Computed values

Compound	Symmetry	System	Theory	e²qQ/h of ²⁷Al [MHz]	net unpaired spin inside the atomic Voronoi polyhedron [electrons]
wurtzite AlN	P63mc	S on N's site next to Zn on Al's site, charge +1, spin 1/2, about Cs symmetry, nucleus: Al with 4 N at 1.87 to 1.91 Å, 1.91 Å from the atom with the most spin, mean of 2 alike	PBEsol on HSE06 geometries	4.37	0.000
corundum (Al2O3)	-	V_O-Zn_Al pair, charge 0, spin 1/2, about C1 symmetry, nucleus: Al with 5 O at 1.79 to 1.98 Å, 2.79 Å from the atom with the most spin	DD-PBE0 on HSE06 geometries	6.14	0.083